Calculated properties

Si vacancy with added 3 H near the interface of SiO2 on the polar faces of 4H-SiC, depth 0.7 Å in the 4H-SiC, SiO₂ on Si-face (0001), interface 1 | r2SCAN (remark: one site in one model; one charge is only metastable; the same calculation in HSE06 missed its lab check) | thermodynamic transition level ε(+1/0) relative to the 4H-SiC valence band maximum -0.25 eV